Crystal, Symmetry, Case, Method, Remark, Magnetic moment [μB/atom]
monoclinic CrNa3SiCO7, No. 11, -, BEEF-vdW, -, 0.23
cubic CdDy, No. 221, -, rMS-RPBEl, -, 2.37
Fe5PtPd4, P4/mmm, "(101) surface, 10.6 Å film", HSE06, "doubtful: the run may have ended in a false, metastable or unconverged electronic or spin state", 1.83
Hf2NbMn3, P4/mmm, -, PBEsol, -, 0.05
cubic CoRuTiGe, No. 216, "(110) surface, 8.4 Å film", HSE06, -, 0.25
hexagonal AlAgCo2, No. 187, -, HISS, -, 0.96
rhombohedral Co4Rh, No. 166, "(10-11) surface, 6.6 Å film", PBEsol, -, 1.52
monoclinic FeSbTe, No. 14, "(001) surface, 5.9 Å film", LDA, -, 0.41
rhombohedral Cu3NiCo, No. 160, "(11-20) surface, 5.0 Å film", HISS, -, 0.59
tetragonal NiRhFeMo, No. 119, "(100) surface, 5.5 Å film", PBEsol, -, 0.65
tetragonal CoMn4Ti5, No. 123, -, BLYP, -, 0.21
orthorhombic VZnO3, No. 62, "(001) surface, 10.1 Å film", r2SCAN, -, 0.20
tetragonal Ni4PtCo4, No. 139, "(110) surface, 15.9 Å film", PBEsol, -, 1.10
tetragonal CoBaGe, No. 129, "(101) surface, 14.8 Å film", r2SCAN, doubtful: the cell isn't fully relaxed, 0.23
trigonal FeOsBaO6, No. 149, -, HSE06, "doubtful: the run may have ended in a false, metastable or unconverged electronic or spin state", 0.00
tetragonal Al4Cu3Co, No. 123, "(110) surface, 8.2 Å film", WC, -, 0.04
UAl3, Pm-3m, "(111) surface, 12.2 Å film", PBEsol, not the ground state; doubtful, 0.20
tetragonal Fe2MnB, No. 82, "(110) surface, 11.8 Å film", HSE06, -, 2.29
Rh5V4, -, "(100)-oriented slab, about 8 Å thick ({110} on the underlying cubic axes), with Co for the outermost Rh", r2SCAN, doubtful, 0.17
monoclinic ZnNi8Co2, No. 12, -, N12, -, 0.61
trigonal GaMnMoC, No. 164, "(11-20) surface, 4.4 Å film", r2SCAN, -, 0.72
CoCu6, R-3m, "(0001) surface, 14.4 Å film", PBEsol, -, 0.22
monoclinic VTiNb2S6O2, No. 12, -, HSE06, -, 0.19
rhombohedral CrRbSe2, No. 160, "(11-20) surface, 7.6 Å film", PBEsol, -, 0.75